crystal & symmetry & system & functional & remark & result \\
\hline
Y$_{3}$CoAl$_{3}$Si$_{2}$ & P$\bar{6}$2m & [0001]–[1$\bar{1}$00] shear strain: +3% & HSE & - & density of states within about 0.2 eV of the Fermi energy 0.188 states/eV per atom; E$_{strained}$ − E$_{unstrained}$ 5.709 meV/atom; tangential stress 3.267 GPa \\
TiTaMn4 & F-43m & - & LAK & doubtful & density of states within about 0.2 eV of the Fermi energy 0.465 states/eV per atom; spin polarization near E$_{F}$ 56.73 %; maximum site-projected spin moment 2.009 Bohr magnetons \\
ordered Sn$_{0.6}$Ge$_{0.1}$Si$_{0.3}$ & R3m & biaxially strained by -1.5% in the (0001) plane & TPSS & doubtful: the k-mesh, or the interpolation on it, may be too coarse & density of states within about 0.2 eV of the Fermi energy 0.139 states/eV per atom \\
Ni$_{5}$TiS$_{2}$ & I4/mmm & - & rev-vdW-DF2 & - & density of states within about 0.2 eV of the Fermi energy 0.624 states/eV per atom \\
Y$_{2}$Pt$_{2}$Ga$_{3}$ & C2/m & cell parameters taken from Y$_{2}$Ni$_{2}$Ga$_{3}$ & r²SCAN & - & density of states within about 0.2 eV of the Fermi energy 0.594 states/eV per atom \\
Nb6GaSn & Pm-3 & - & MS2 & - & density of states within about 0.2 eV of the Fermi energy 1.497 states/eV per atom \\
PdNi$_{2}$InSb & P3m1 & biaxially strained by +1% in the (0001) plane & r²SCAN & - & density of states within about 0.2 eV of the Fermi energy 0.519 states/eV per atom; E$_{strained}$ − E$_{unstrained}$ 2.876 meV/atom; average of the two in-plane principal stresses (tension taken as positive) 2.782 GPa \\
TaAlSi & P3$_{1}$12 & - & mBEEF & - & density of states within about 0.2 eV of the Fermi energy 0.416 states/eV per atom \\
Co$_{4}$ZnGa$_{3}$ & R$\bar{3}$m & - & LDA & - & density of states within about 0.2 eV of the Fermi energy 0.347 states/eV per atom \\
WCrNi & Imma & - & LDA (VWN) & - & density of states within about 0.2 eV of the Fermi energy 1.129 states/eV per atom \\
Ba2Zn7Al & P-4m2 & - & GGA-PBEsol & - & density of states within about 0.2 eV of the Fermi energy 0.649 states/eV per atom \\
Na$_{2}$CdPb & Cmcm & - & r²SCAN & - & density of states within about 0.2 eV of the Fermi energy 0.238 states/eV per atom \\